- fully strained Al0.25Ga0.75N on (0001) GaN, Al atom (bonded to 3 N at 1.81 Å; 2.4 Å from the defect's centre; 6.0 Å into the Al0.25Ga0.75N from the interface at the N face (000-1) of GaN) at an N vacancy (charge +3; 6.1 Å into the Al0.25Ga0.75N from the interface at the Ga face (0001) of GaN) in a stack: r²SCAN ΔSCF on HSE06 geometries (remark: atoms' shifts narrowly missed their lab check; one small model of the interface; the alloy is an ordered stand-in; a final state kept from drawing electrons into an empty level; the frozen core made Al's shifts 12% off in test molecules) Al 2p binding energy shift with respect to the same atom without the defect 1.69 eV